1. extra H atom at an interstitial site near the amorphous HfO2/amorphous In2O3 interface, 1.7 Å into the amorphous In2O3 from interface 2, bonded to 1 O at charge +1, bonded to 2 In at charge -1: HISS (remark: one site in one model; shallow levels aren't counted) thermodynamically stable charge state for all Fermi levels in the gap of amorphous In2O3 1 e